Computed values

Q: What does GFN1-xTB (tight binding) give for Al2AsP (space group No. 115)?
A: The excess enthalpy over a mechanical mixture of F-43m AlAs and F-43m AlP is -28.21 meV/atom.